First-principles data

At the HSE06 level, TaCu2 (P6/mmm) shows a density of states within about 0.2 eV of the Fermi level of 0.215 states/eV per atom, a mean Fermi velocity of 6.710 10⁵ m/s, a shear modulus (Hill average) of 85.92 GPa, a Young's modulus (Hill average) of 221.8 GPa, an elastic constant C11 of 313.8 GPa and an elastic constant C12 of 102.1 GPa.
According to r2SCAN, Ti<sub>3</sub>Rh (Fm-3m) (remark: not the ground state) has a density of states within about 0.2 eV of the Fermi level of 0.639 states/eV per atom, a mean Fermi velocity of 2.294 10⁵ m/s, a spin polarisation near the Fermi level of -55.94 % and a largest spin moment on one atom of 1.493 μB.
According to HISS, Ta<sub>2</sub>WMoC<sub>2</sub> (Pm) has a density of states within about 0.2 eV of the Fermi level of 0.352 states/eV per atom.
At the HSE06 level, In<sub>3</sub>AlNSb<sub>3</sub> (Cm) shows a density of states within about 0.2 eV of the Fermi level of 0.271 states/eV per atom.
At the BEEF-vdW level, Ca<sub>3</sub>Mg<sub>2</sub>Al (P4/mmm) shows a density of states within about 0.2 eV of the Fermi level of 0.701 states/eV per atom.
According to r2SCAN, HfZr<sub>3</sub>Ga<sub>4</sub> (Cm) has a density of states within about 0.2 eV of the Fermi level of 0.529 states/eV per atom.
At the r2SCAN+SOC level, HfTi<sub>2</sub> (P6/mmm) (in the unit cell of HfZr<sub>2</sub>) shows a density of states within about 0.2 eV of the Fermi level of 0.977 states/eV per atom and a mean Fermi velocity of 1.799 10⁵ m/s.
At the WC level, A15 Mo<sub>3</sub>Ir (under 7.5 GPa) shows a density of states within about 0.2 eV of the Fermi level of 1.094 states/eV per atom.
According to rev-vdW-DF2, ScZr<sub>4</sub> (I4/m) has a density of states within about 0.2 eV of the Fermi level of 1.524 states/eV per atom.
According to PBEsol, Ca<sub>2</sub>N<sub>2</sub>F (C2/c) ((001) biaxial strain, ε = +1%) has a density of states within about 0.2 eV of the Fermi level of 0.275 states/eV per atom, an energy relative to the unstrained cell of 1.130 meV/atom and a mean in-plane stress, positive in tension of 1.214 GPa.
At the SCAN level, Ti<sub>2</sub>GaB<sub>6</sub> (R-3m) shows a density of states within about 0.2 eV of the Fermi level of 0.186 states/eV per atom.
At the revTPSS level, MgYIr2Ga2 (P-3m1) shows a density of states within about 0.2 eV of the Fermi level of 0.282 states/eV per atom.
According to mBEEF, Co2RuSi2 (I4/mmm) (+1% biaxial strain in the (001) plane) has a density of states within about 0.2 eV of the Fermi level of 0.993 states/eV per atom, an energy relative to the unstrained cell of 1.740 meV/atom and a mean in-plane stress, positive in tension of 2.611 GPa.
At the PBEsol level, TiPt2 (I4/mmm) shows a density of states within about 0.2 eV of the Fermi level of 0.761 states/eV per atom, a mean Fermi velocity of 2.909 10⁵ m/s, a Drude plasma energy (mean over directions) of 4.598 eV, a Drude plasma energy (in the basal plane) of 5.167 eV, a Drude plasma energy (along c) of 3.166 eV and a resistivity times mean free path, ρλ (mean over directions) of 11.11 10⁻¹⁶ Ω m².
According to r2SCAN+rVV10+SOC, Ti<sub>2</sub>CuGe (P4/mmm) ((001) biaxial strain, ε = -1%) has a density of states within about 0.2 eV of the Fermi level of 0.908 states/eV per atom, a mean Fermi velocity of 2.829 10⁵ m/s, an energy relative to the unstrained cell of 1.027 meV/atom and a mean in-plane stress, positive in tension of -1.212 GPa.
At the optPBE-vdW level, PtNO<sub>2</sub>F<sub>6</sub> (Cmmm) (under 3 GPa) shows a density of states within about 0.2 eV of the Fermi level of 0.675 states/eV per atom, a spin polarisation near the Fermi level of -69.14 % and a largest spin moment on one atom of 0.445 μB.
At the PBEsol level, TiSn (I4/mmm) shows a density of states within about 0.2 eV of the Fermi level of 0.959 states/eV per atom, a mean Fermi velocity of 3.164 10⁵ m/s, a Drude plasma energy (mean over directions) of 4.246 eV, a Drude plasma energy (in the basal plane) of 4.945 eV, a Drude plasma energy (along c) of 2.275 eV and a resistivity times mean free path, ρλ (mean over directions) of 12.36 10⁻¹⁶ Ω m².
At the r2SCAN level, AuCoP (P4/nmm) (on the lattice of RhCoP) shows a density of states within about 0.2 eV of the Fermi level of 0.723 states/eV per atom.
According to r2SCAN+SOC, AgAl (Cmme) (remark: doubtful) has a density of states within about 0.2 eV of the Fermi level of 0.231 states/eV per atom.
According to HSEsol, Rh<sub>2</sub>ZnGe (Fm-3m) has a density of states within about 0.2 eV of the Fermi level of 0.278 states/eV per atom and a mean Fermi velocity of 6.056 10⁵ m/s.
According to PBEsol, Mn2B (I4/mcm) (at 8 GPa) has a density of states within about 0.2 eV of the Fermi level of 0.768 states/eV per atom.
At the HISS level, LaCu<sub>2</sub>B<sub>2</sub>C (I4/mmm) (in the unit cell of LaIr<sub>2</sub>B<sub>2</sub>C) shows a density of states within about 0.2 eV of the Fermi level of 0.282 states/eV per atom.
At the HSE12s level, TiRhPt (P63/mmc) shows a density of states within about 0.2 eV of the Fermi level of 0.498 states/eV per atom.
At the TASK level, VNiAs (P-62m) (remark: doubtful: the average over energy may be far from the value at the Fermi level itself, and can even change the other way) shows a density of states within about 0.2 eV of the Fermi level of 0.910 states/eV per atom.
At the PBEsol level, TaV<sub>2</sub>MoP<sub>4</sub> (Pmm2) shows a density of states within about 0.2 eV of the Fermi level of 0.424 states/eV per atom, a shear modulus (Hill average) of 132.1 GPa, a Young's modulus (Hill average) of 326.2 GPa, a Poisson's ratio (Hill average) of 0.234, a longitudinal speed of sound in a polycrystal of 7.117 km/s and a transverse speed of sound in a polycrystal of 4.192 km/s.
At the r2SCAN level, Ti<sub>3</sub>Co<sub>2</sub>Ir<sub>3</sub> (P-62m) (uniaxially strained by -3.6% along [0001], zero transverse strain) shows a density of states within about 0.2 eV of the Fermi level of 0.910 states/eV per atom, an energy relative to the unstrained cell of 21.64 meV/atom and a uniaxial stress, positive in tension of -14.15 GPa.
At the r2SCAN level, CuSn<sub>2</sub> (C2/m) (in the unit cell of AgSn<sub>2</sub>) shows a density of states within about 0.2 eV of the Fermi level of 0.399 states/eV per atom.
According to r2SCAN, MgNiZn (Imma) has a density of states within about 0.2 eV of the Fermi level of 0.413 states/eV per atom, a Drude plasma energy (mean over directions) of 5.424 eV and a resistivity times mean free path, ρλ (mean over directions) of 11.15 10⁻¹⁶ Ω m².
According to HSE06, Co<sub>2</sub>Sn<sub>3</sub> (P-3m1) (in the unit cell of Co<sub>2</sub>In<sub>3</sub>) has a density of states within about 0.2 eV of the Fermi level of 0.357 states/eV per atom.
According to r2SCAN, Ti<sub>2</sub>Mo<sub>2</sub>Rh (I4/mmm) has a density of states within about 0.2 eV of the Fermi level of 0.417 states/eV per atom, a Drude plasma energy (mean over directions) of 3.836 eV, a Drude plasma energy (in the basal plane) of 4.404 eV, a resistivity times mean free path, ρλ (mean over directions) of 18.11 10⁻¹⁶ Ω m² and a resistivity times mean free path, ρλ (in the basal plane) of 13.45 10⁻¹⁶ Ω m².
According to HSE06, ScSb (P6<sub>3</sub>/mmc) has a density of states within about 0.2 eV of the Fermi level of 0.055 states/eV per atom.
According to BEEF-vdW, PtAu<sub>5</sub> (C2/m) has a density of states within about 0.2 eV of the Fermi level of 0.346 states/eV per atom.